Calculated properties

rhombohedral Mn<sub>3</sub>Ni<sub>3</sub>Ge<sub>2</sub> [R-3m, No. 166] by r²SCAN+rVV10 (remark: doubtful: it includes the strain energy of another functional's geometry) -> ΔH<sub>f</sub> -0.1 eV per atom
hexagonal SmMn<sub>6</sub>Sn<sub>6</sub> [P6/mmm, No. 191] by PBE -> ΔH<sub>f</sub> -0.1 eV per atom
orthorhombic GaScAl<sub>2</sub>O<sub>6</sub> [Pmma, No. 51], ordered Pmma structure with 67% unlike-atom pairs by LDA (remark: doubtful: it includes the strain energy of another functional's geometry) -> ΔH<sub>f</sub> -3.1 eV per atom
trigonal GaB<sub>2</sub>Sb<sub>3</sub> [P3m1, No. 156] by PBE -> ΔH<sub>f</sub> 0.3 eV per atom
Zn3BiPAs2 [P-6m2] by LDA -> ΔH<sub>f</sub> 0.2 eV per atom
trigonal PtSnReS<sub>6</sub> [P3m1, No. 156] by rev-vdW-DF2 -> ΔH<sub>f</sub> -0.4 eV per atom
cotunnite-type calcium hydride by PBE -> ΔH<sub>f</sub> -0.6 eV per atom [lab value: formation enthalpy = -186.2 kJ/mol (298 K)]
monoclinic Ag<sub>2</sub>As<sub>2</sub>S<sub>3</sub>TeSe<sub>2</sub> [Cm, No. 8] by r2SCAN (remark: doubtful: it includes the strain energy of another functional's geometry) -> ΔH<sub>f</sub> 0.0 eV per atom
tetragonal ZrRuNiSi<sub>2</sub> [I-4m2, No. 119] by PET-OMat-S (machine-learned potential) -> ΔH<sub>f</sub> -0.8 eV per atom
monoclinic Pd<sub>2</sub>CoNiO<sub>4</sub> [P2/m, No. 10] by r2SCAN (remark: doubtful: it includes the strain energy of another functional's geometry) -> ΔH<sub>f</sub> -1.0 eV per atom
monoclinic MgZnO<sub>2</sub> [C2/m, No. 12] by r2SCAN (remark: doubtful: it includes the strain energy of another functional's geometry) -> ΔH<sub>f</sub> -2.3 eV per atom
orthorhombic HfZrTa<sub>2</sub>W<sub>2</sub> [Pmma, No. 51] by PET-OMAD-S (machine-learned potential) -> ΔH<sub>f</sub> -0.1 eV per atom
orthorhombic MnFePtPd<sub>5</sub> [Pmmm, No. 47] by PBE -> ΔH<sub>f</sub> -0.2 eV per atom
rhombohedral BiMn<sub>2</sub>SbO<sub>6</sub> [R3, No. 146], ferromagnetically ordered by PBEsol -> ΔH<sub>f</sub> -1.5 eV per atom
hexagonal Ga<sub>2</sub>TeSe [P6<sub>3</sub>mc, No. 186] by PET-OMAD-S+D3(BJ) (machine-learned potential) -> ΔH<sub>f</sub> -0.4 eV per atom
orthorhombic zirconium diarsenide (ZrAs<sub>2</sub>) [Pnma, No. 62] by MACE-MPA-0 (machine-learned potential) -> ΔH<sub>f</sub> -0.8 eV per atom
BN [Fmm2] by vdW-DF-cx (remark: doubtful: it includes the strain energy of another functional's geometry) -> ΔH<sub>f</sub> -1.3 eV per atom [lab value: BN (phase not stated): formation enthalpy = -1.3 eV/atom (298 K, fluorine bomb calorimetry)]
tetragonal SnSi<sub>2</sub>Ge<sub>3</sub> [I-4m2, No. 119] by LDA -> ΔH<sub>f</sub> 0.1 eV per atom
Zn3HgS4 [P3m1] by PBEsol -> ΔH<sub>f</sub> -0.6 eV per atom
CoFeSe2 [P-4m2] by PBE (remark: doubtful: it includes the strain energy of another functional's geometry) -> ΔH<sub>f</sub> -0.3 eV per atom
hexagonal Ti<sub>4</sub>InAlP<sub>2</sub> [P-6m2, No. 187] by PBE -> ΔH<sub>f</sub> -0.7 eV per atom
rhombohedral Ga<sub>3</sub>AlP<sub>4</sub> [R3m, No. 160] by LDA -> ΔH<sub>f</sub> -0.5 eV per atom
Co5Ag6Cu [P3m1] by BLYP (remark: doubtful: it includes the strain energy of another functional's geometry) -> ΔH<sub>f</sub> 0.3 eV per atom
MgHf2Nb [Pmm2] by PBE -> ΔH<sub>f</sub> 0.2 eV per atom
trigonal Ga<sub>4</sub>TeSe<sub>3</sub> [P3m1, No. 156] by SevenNet-l3i5+D3(BJ) (machine-learned potential) -> ΔH<sub>f</sub> -0.5 eV per atom
orthorhombic MoCoSiGe [Pmm2, No. 25] by PBEsol (remark: doubtful: it includes the strain energy of another functional's geometry) -> ΔH<sub>f</sub> -0.2 eV per atom
Pb3S2Se [P31m] by r2SCAN (remark: doubtful: it includes the strain energy of another functional's geometry) -> ΔH<sub>f</sub> -0.6 eV per atom
niobium disulphide (NbS<sub>2</sub>), two-dimensional (2D) nanosheet by revPBE -> ΔH<sub>f</sub> -1.0 eV per atom
orthorhombic NaNiSbO<sub>4</sub> [Imma, No. 74] by PBE+U -> ΔH<sub>f</sub> -1.8 eV per atom
CrMoC [P3m1] by WC (remark: doubtful: it includes the strain energy of another functional's geometry) -> ΔH<sub>f</sub> -0.1 eV per atom
CrNbCN [R3m] by PET-OMat-S (machine-learned potential) -> ΔH<sub>f</sub> -0.4 eV per atom
rutile stannic oxide [P4<sub>2</sub>/mnm, No. 136], Imma symmetry before relaxation by LDA -> ΔH<sub>f</sub> -1.9 eV per atom [lab value: formation enthalpy = -138.1 kcal/mol (291 K)]